the gas-phase protolysis Al(C2H5)2Cl + HCl → Al(C2H5)Cl2 + C2H6; transition-state theory with Eckart tunneling on ωB97M-V//ωB97X-D3(BJ) (remark: this method missed its lab check on rates); log10 of the reaction probability per collision (100 °C, high-pressure limit) -4.7; log10 of the reaction probability per collision (200 °C, high-pressure limit) -4.6; log10 of the reaction probability per collision (300 °C, high-pressure limit) -4.4; log10 of the reaction probability per collision (400 °C, high-pressure limit) -4.3